First-principles data

bare (111)-oriented aluminum surface, C atom (bonded to 3 H and C) of intact adsorbed acetic acid, adsorbed at an areal density of 0.91/nm² by r2SCAN on r2SCAN+rVV10 geometries => net Bader charge of the carbon atom in the ground state 0.03 e, Q_Bader of C (final state, incl. core-hole charge) -1.10 e, ΔN_Bader of the adsorbate (core-hole state minus ground state, overestimates charge transfer) 0.37
gaseous Si2⁺, cation of: disilicon by ωB97M-V//ωB97X-D3(BJ) => ground-state multiplicity 4
gas-phase ion-pair formation e⁻ + tBuNH2 → CH3C(CH2)(CH3)NH2⁺ (rearranged) + H⁻ + e⁻, parent molecule: tert-butylamine by ωB97M-V//ωB97X-D3(BJ) (remark: not checked against measurements) => thermodynamic threshold (T = 0 K) 8.35 eV
TaN (tantalum nitride) (space group #187), Al diffusion by exchange with a vacancy, substitutional on the N site, paired with V_N by optB86b-vdW on r2SCAN geometries (remark: not checked against measurements; an upper bound; activation energies built on it missed their lab check) => migration energy in the (001) plane 3.76 eV, Em (3D), upper bound 5.59 eV, energy of the highest solute–vacancy exchange transition state above the lowest-energy solute–vacancy pair 1.17 eV